crystal; system; functional; calculated minimum direct band gap [eV]
3R-ZrCl2; 2D sheet, 1 layer thick; HSE06@PBE; 2.220